Simulation summary

| formula | symmetry | system | measured | method | result |
|---|---|---|---|---|---|
| Sr3Fe2O5 | Immm | - | - | HSE06 hybrid DFT | Young's modulus in HSE06 151 GPa; shear modulus in HSE06 60 GPa; bulk modulus 107.4 GPa |
| Al2V2O7 | C2/c | - | - | r2SCAN+U | formation energy -2.81 eV per atom |
| B4COCl6 | R3m | - | - | rev-vdW-DF2 | net magnetic moment 0.00 μB per atom |
| 2H-CuScO2 | P6_3/mmc | - | - | derived from the RPA on the volume (on r2SCAN's orbitals) | density by the RPA 4.544 g/cm³ |
| Ti6Ga2C | Fm-3m | - | - | r2SCAN meta-GGA | formation energy -0.51 eV per atom |
| Rb2LiSb | Cmcm | - | - | AFQMC on cohesion (against r2SCAN+rVV10) | correction by AFQMC to the cohesive energy -0.05 eV per atom |
| Cs2Mg(SO4)2·6H2O | P21/c | - | density = 2.676 g/cm³ (293 K) | r2SCAN+U+rVV10 | density 2.79 g/cm³; energy above competing phases -6 meV/atom |
| Fe3ZnB2 | C2/m | - | - | r2SCAN meta-GGA | density 7.31 g/cm³; energy above competing phases 42 meV/atom; cohesive energy 4.81 eV/atom; states at Fermi level 0.42 per eV per atom |
| Ti4Os3Be | P4/mmm | - | - | the RPA on formation and cohesion (on r2SCAN's orbitals) | cohesive energy by the RPA 6.53 eV per atom |
| Ta4Fe3 | P6/mmm | - | - | r2SCAN meta-GGA | shear modulus 106 GPa; Young's modulus 270 GPa |
| Pr2Mn3CoGe4 | P-4m2 | - | - | GGA-PBEsol | formation energy -0.49 eV per atom |
| NaBaAlH6 | Pnma | - | - | r2SCAN meta-GGA | shear modulus 22 GPa; Young's modulus 55 GPa |
| La2TcN3 | Immm | - | - | r2SCAN meta-GGA | shear modulus 86 GPa; Young's modulus 219.3 GPa |
| LiTaO2 | R3m | - | - | HSE06 hybrid DFT | theoretical band gap 2.70 eV |
| PdThSe2 | P3m1 | - | - | HSE06 hybrid DFT | theoretical band gap 1.56 eV |
| Na5SiP3 | P2_1/c | - | - | r2SCAN meta-GGA | shear modulus 19 GPa; Young's modulus 48 GPa |
| Sc5Sb3S | P63/mcm | - | - | r2SCAN meta-GGA | net magnetic moment 0.00 μB per atom |
| BaMnSnS4 | Fdd2 | transition: Néel | - | HSE06 fit to orders | Curie-Weiss temperature by the fit to orders in HSE06 -30 K |
| icosahedral boron arsenide (B6As) | - | - | - | AMSET (on r2SCAN's bands) | mobility of electrons in the cell 970.3 cm²/(V s); mobility of holes in the cell 386.3 cm²/(V s) |
| ThGe | Fm-3m | - | density = 9.15 g/cm³ (NaCl type, pycnometry) | r2SCAN meta-GGA | density 8.95 g/cm³; cohesive energy 5.81 eV/atom; states at Fermi level 0.234 per eV per atom |
| SrCa(O2)2 | C2 | - | - | diffusion Monte Carlo on cohesion (with LDA's fixed nodes) | cohesive energy by diffusion Monte Carlo 4.49 eV per atom |
| BaMn2O4 | P2_1/m | - | - | PBEsol+DMFT at 600 K, paramagnetic | largest instantaneous local moment along one axis by DMFT 3.99 μB; paramagnet's largest lasting local moment along one axis by DMFT 3.91 μB; gap of the paramagnet by DMFT 1.58 eV |
| TmGaS3 | Ama2 | - | - | r2SCAN+rVV10 | density 4.52 g/cm³; energy above competing phases 40 meV/atom |
| CaGdO2 | I4_1/amd | - | - | r2SCAN meta-GGA | bulk modulus 136 GPa |